Formula & Case & Theory & Remark & Reaction energy from the separated reactants to the adsorbed products [eV] \\
\hline
bare Ru(0001) slab & reaction RuO4 → RuO4* (between the inhibitors) at a full inhibitor layer of CF3COOH (bound by CF3COOH → C2O2F3* + ½ H2; 6.3 per nm²), cell footprint 1.57 nm² & rev-vdW-DF2//r2SCAN+rVV10 & not checked against measurements; the inhibitors move aside, over an unknown barrier & -1.76 \\